Simulation summary

formula	space group	theory	calculated density [g/cm^3]	energy relative to competing phases [meV/atom]	cohesive energy per atom [eV/atom]	measured
GaAsO4	Cmmm	r2SCAN	6.06	34	4.46	GaAsO4 (hexagonal, P3121): density = 4.2 g/cm³